DFT results

Formula; Symmetry; System; Functional; Result
KBa2CrNbReO9; P3m1; double counting: following, bands: r2scan, kelvin: 600; r²SCAN+DMFT at 600 K, paramagnetic, with an assumed rate for phonons; resistivity at 600 K by DMFT 349 μΩ cm
Mg₂Fe₃Si₃N₈; C2; double counting: fixed, bands: r2scan, kelvin: 600; r²SCAN+DMFT at 600 K with a fixed double counting, paramagnetic, with an assumed rate for phonons; "resistivity at 600 K by DMFT 3024 μΩ cm; paramagnet's Seebeck coefficient at 600 K by DMFT -4 μV/K"